DFT results

## MgO, point defect P_{O}, 0 charge state, S = 1/2, near-D3d symmetry
HSE results
total magnesium spin population: 0.16 electrons
total oxygen spin population: 0.25 electrons
total phosphorus spin population: 0.59 electrons